{"compound": "TaFeP", "space_group": "Pnma, no. 62", "method": "r2SCAN", "shear modulus [GPa]": 158.4, "Young's modulus [GPa]": 401}
{"compound": "SmZn", "space_group": "Pm-3m", "method": "PBE", "shear modulus [GPa]": 28.5, "Young's modulus [GPa]": 73}
{"compound": "LaAg2", "space_group": "P6/mmm, no. 191", "method": "r2SCAN", "shear modulus [GPa]": 16, "Young's modulus [GPa]": 44}
{"compound": "LiScO2", "space_group": "R-3m, no. 166", "method": "r2SCAN", "shear modulus [GPa]": 70, "Young's modulus [GPa]": 176}
{"compound": "CoPtO4", "space_group": "P21/c, no. 14", "method": "r2SCAN", "shear modulus [GPa]": 158, "Young's modulus [GPa]": 402}
{"compound": "LiAl(CO3)2", "space_group": "R-3", "method": "r2SCAN", "shear modulus [GPa]": 59, "Young's modulus [GPa]": 144}
{"compound": "Co3BO6", "space_group": "P21, no. 4", "system": "without spin polarization", "method": "r2SCAN+U", "shear modulus [GPa]": 150, "Young's modulus [GPa]": 375}
{"compound": "ThSeS", "space_group": "P21/c", "method": "r2SCAN+rVV10", "shear modulus [GPa]": 26, "Young's modulus [GPa]": 67}
{"compound": "MgCrB4", "space_group": "P6/mmm, no. 191", "method": "r2SCAN", "shear modulus [GPa]": 159, "Young's modulus [GPa]": 366}
{"compound": "AuVS2", "space_group": "P63/mmc, no. 194", "system": "without spin polarization", "method": "r2SCAN", "shear modulus [GPa]": 56, "Young's modulus [GPa]": 145}
{"compound": "LaTaO4", "space_group": "Cmcm, no. 63", "method": "PBE", "shear modulus [GPa]": 63.3, "Young's modulus [GPa]": 164}
{"compound": "ErTi2B6", "space_group": "P6/mmm", "method": "PBE", "shear modulus [GPa]": 227.9, "Young's modulus [GPa]": 509}
{"compound": "GdMo4C4", "space_group": "I4/m", "method": "r2SCAN", "shear modulus [GPa]": 97, "Young's modulus [GPa]": 252}
{"compound": "KAgO2", "space_group": "Pmmm", "method": "r2SCAN+rVV10", "shear modulus [GPa]": 26, "Young's modulus [GPa]": 68}
{"compound": "LiNbO3-type MgSnO3", "method": "PBE", "shear modulus [GPa]": 86, "Young's modulus [GPa]": 217}
{"compound": "Sm2Rh7", "space_group": "R-3m, no. 166", "method": "PBE", "shear modulus [GPa]": 64, "Young's modulus [GPa]": 171}
{"compound": "Pr2BeSi2B3", "space_group": "Cmmm", "method": "PBE", "shear modulus [GPa]": 91, "Young's modulus [GPa]": 216}
{"compound": "V4GeSiC2", "space_group": "P-6m2", "method": "r2SCAN", "shear modulus [GPa]": 119, "Young's modulus [GPa]": 300}
{"compound": "EuIr3B2", "space_group": "P6/mmm", "method": "r2SCAN", "shear modulus [GPa]": 140, "Young's modulus [GPa]": 353}
{"compound": "Al3CrO6", "space_group": "R32, no. 155", "method": "r2SCAN+U", "shear modulus [GPa]": 151.3, "Young's modulus [GPa]": 378}
{"compound": "FeSiS", "space_group": "P21/c", "method": "PBE", "shear modulus [GPa]": 120, "Young's modulus [GPa]": 284}
{"compound": "LaIr3B2", "space_group": "P6/mmm, no. 191", "method": "PBE", "shear modulus [GPa]": 111.7, "Young's modulus [GPa]": 289}
{"compound": "BaZnSbF", "space_group": "P4/nmm, no. 129", "method": "r2SCAN+rVV10", "shear modulus [GPa]": 21, "Young's modulus [GPa]": 55}
{"compound": "Rb2Ca(CO3)2", "space_group": "R-3m, no. 166", "method": "r2SCAN", "shear modulus [GPa]": 22, "Young's modulus [GPa]": 56}
{"compound": "Mo5GeB2H", "space_group": "I4/mcm, no. 140", "method": "r2SCAN", "shear modulus [GPa]": 113, "Young's modulus [GPa]": 296}
{"compound": "CsNO2", "space_group": "Cmcm, no. 63", "method": "r2SCAN+rVV10", "shear modulus [GPa]": 8, "Young's modulus [GPa]": 22}
{"compound": "NbVO2", "space_group": "R-3m, no. 166", "method": "r2SCAN", "shear modulus [GPa]": 131, "Young's modulus [GPa]": 329}
{"compound": "monoclinic Li2TiO3", "method": "r2SCAN", "shear modulus [GPa]": 79.8, "Young's modulus [GPa]": 196}
{"compound": "CoZn2Ga2", "space_group": "Pn-3m", "method": "r2SCAN", "shear modulus [GPa]": 45, "Young's modulus [GPa]": 117}
{"compound": "NaInP2", "space_group": "P21", "method": "r2SCAN+rVV10", "shear modulus [GPa]": 14, "Young's modulus [GPa]": 37}
{"compound": "V5SiB2", "space_group": "I4/mcm, no. 140", "method": "r2SCAN", "shear modulus [GPa]": 186, "Young's modulus [GPa]": 442}
{"compound": "NbTc2Al", "space_group": "Fm-3m, no. 225", "method": "r2SCAN", "shear modulus [GPa]": 95, "Young's modulus [GPa]": 251}